Simulation summary

When Cl₃F (space group Cmc2₁, #36) is calculated with r2SCAN+rVV10, the formation energy is -0.34 eV per atom.